Q: What does r²SCAN give for a (11-20)-oriented surface of rhombohedral CaY<sub>2</sub>ZrO<sub>6</sub> in R3 (top layer O, then 2 O, from the bulk band edges)?
A: The E<sub>vac</sub> − E<sub>VBM</sub> is 6.48 eV.

Task: estimate the HSE result for the (0001) surface of SrNi(SeO4)2 in R-3 (ending in half a plane of Sr over O, from the bulk band edges).
Answer: E<sub>vac</sub> − E<sub>VBM</sub> 6.75 eV

Task: estimate the r2SCAN+U result for a (001)-oriented surface of monoclinic Bi<sub>2</sub>InCrO<sub>6</sub> in P2<sub>1</sub>/c (top layer BiO, then O, from the bulk band edges).
Answer: E<sub>vac</sub> − E<sub>VBM</sub> 4.41 eV

Q: What does HSE give for a (010)-oriented surface of monoclinic Sr<sub>2</sub>YOsO<sub>6</sub> in P2<sub>1</sub>/c (top layer O, then O and Sr, from the bulk band edges)?
A: The E<sub>vac</sub> − E<sub>VBM</sub> is 5.57 eV.

Q: What does HSE give for a (011)-oriented surface of orthorhombic FeSO<sub>4</sub> in Pnma (top layer a half-occupied layer of FeO<sub>2</sub>, then O, from the bulk band edges)?
A: The E<sub>vac</sub> − E<sub>VBM</sub> is 7.44 eV.

Task: estimate the r²SCAN result for the (100) surface of TlNO3-III in Pnma (ending in O over O and NO2, from the bulk band edges).
Answer: E<sub>vac</sub> − E<sub>VBM</sub> 6.78 eV

Q: What does r²SCAN give for a (10-10)-oriented surface of 8H-ZnS (top layer Zn<sub>2</sub>S<sub>2</sub>, then Zn<sub>3</sub>S<sub>3</sub>, from the bulk band edges)?
A: The E<sub>vac</sub> − E<sub>VBM</sub> is 6.55 eV.
As measured, ZnS (phase not stated) has an ionisation energy of 7.5 eV (photothreshold).

Task: estimate the HSE result for a (001)-oriented surface of triclinic Ge<sub>7</sub>Si<sub>25</sub> in P1 (top layer GeSi<sub>3</sub>, then GeSi<sub>3</sub> and 4 Si, from the bulk band edges).
Answer: E<sub>vac</sub> − E<sub>VBM</sub> 5.31 eV

Q: What does HSE give for a (110)-oriented surface of orthorhombic CaB<sub>3</sub>O<sub>5</sub>(OH) in Pna2<sub>1</sub> (top layer H, then O and H, from the bulk band edges)?
A: The E<sub>vac</sub> − E<sub>VBM</sub> is 8.25 eV.

Q: What does HSE give for a (100)-oriented surface of monoclinic Bi<sub>2</sub>AsS<sub>2</sub> in C2/m (top layer Bi, then S and As, from the bulk band edges)?
A: The E<sub>vac</sub> − E<sub>VBM</sub> is 5.02 eV.

Task: estimate the HSE result for a (010)-oriented surface of orthorhombic BaCuTe<sub>2</sub>O<sub>7</sub> in Ama2 (top layer a half-occupied layer of O, then O, from the bulk band edges).
Answer: E<sub>vac</sub> − E<sub>VBM</sub> 8.73 eV

Q: What does r2SCAN+rVV10 give for a (001)-oriented surface of orthorhombic AsO<sub>2</sub> in Pnma (top layer 2 O (out of AsO<sub>2</sub>), then As, As (out of AsO<sub>2</sub>), 2 O, 2 O, AsO<sub>2</sub>, As, As and AsO<sub>2</sub>, from the bulk band edges)?
A: The E<sub>vac</sub> − E<sub>VBM</sub> is 7.79 eV.

Q: What does r2SCAN+rVV10 give for a (001)-oriented surface of monoclinic BiScSe<sub>3</sub> in P2<sub>1</sub>/m (top layer Se, then Bi, from the bulk band edges)?
A: The E<sub>vac</sub> − E<sub>VBM</sub> is 5.65 eV.

Task: estimate the HSE result for a (011)-oriented surface of triclinic Tl<sub>3</sub>B<sub>3</sub>S<sub>10</sub> in P-1 (top layer Tl, then Tl and TlS<sub>2</sub>, from the bulk band edges).
Answer: E<sub>vac</sub> − E<sub>VBM</sub> 5.43 eV

Q: What does HSE give for a (111)-oriented surface of monoclinic Ca<sub>2</sub>GaNbO<sub>6</sub> in C2/m (top layer a half-occupied layer of O, then a half-occupied layer of O and O, from the bulk band edges)?
A: The E<sub>vac</sub> − E<sub>VBM</sub> is 7.93 eV.

Task: estimate the r²SCAN result for a (100)-oriented surface of kyanite-type Al<sub>2</sub>GeO<sub>5</sub> (top layer O (out of AlO<sub>2</sub>), then AlO (out of AlO<sub>2</sub>) and O, from the bulk band edges).
Answer: E<sub>vac</sub> − E<sub>VBM</sub> 8.44 eV